First-principles data

| formula | system | functional | shortest bond from adsorbate Zr to surface Ir [angstrom] |
|---|---|---|---|
| Zr(NMe2)4 adsorbed on Ir(111), with a quarter layer of O in fcc hollows (2×2) | coverage 0.98 per nm², intact | vdW-DF2 | 2.92 |